Calculated properties

Task: estimate the RPBE//r2SCAN+rVV10 result for the reaction CH3* → CH3(g) (desorption of a radical) at a surface Si atom on otherwise H-terminated 3C-SiC(001)-(2×1) surface (adjacent Si-H group, surface supercell of 1.52 nm²) (remark: not checked against measurements).
Answer: desorption energy 3.00 eV